DFT results

compound; symmetry; method; formation energy from the elements [eV per atom]
IrPdGe2; Pmn21; r²SCAN; -0.4
Ti4AuC2P; P-6m2; r²SCAN; -0.9
monoclinic AgInSr₄; P2₁/m; r²SCAN; -0.3
tetragonal Al₈DyMn₄; I4/mmm; r²SCAN; -0.4
orthorhombic Ag₂TiZr₂; Cmmm; r²SCAN; 0.0
hexagonal CoGe₂In₃La₃; P6̄2m; r²SCAN; -0.7
orthorhombic In₃Ni₅Sn₂; Cmcm; r²SCAN; -0.2
trigonal BaNpO₆Pr; P3̄1c; r²SCAN; -3.1
trigonal Al₂Co₃CuHf₂; P3m1; r²SCAN; -0.4
C26H24Cl6N2O2Pt; P-1; r2SCAN+rVV10; -0.2
orthorhombic AuNaTe₃Th; Cmcm; r2SCAN+rVV10; -1.0
rhombohedral Dy₃Na₃Se₈Sn; R3̄m; r2SCAN+rVV10; -1.7
K2YbMgBi2; P-4m2; r2SCAN+rVV10; -0.7
trigonal CaNaNi; P3̄m1; r²SCAN; -0.1
rhombohedral AcF₁₂K₂Zn₃; R3̄m; r²SCAN; -3.0
trigonal La₂P₃Sc; P3̄m1; r²SCAN; -1.7